DFT results

Crystal, Theory, Remark, Result
amorphous Si-Na-Ba-O (cation ratio Si:Na:Ba = 74:20:6), r2SCAN with HSE06's shift, a learned potential made the glass, computed Tauc bandgap Eg 6.21 eV; n (λ = 633 nm) 1.504
amorphous Al40Zr31Ta29 oxide, r²SCAN, a learned potential made the glass, total dielectric constant (electronic + ionic) 14.3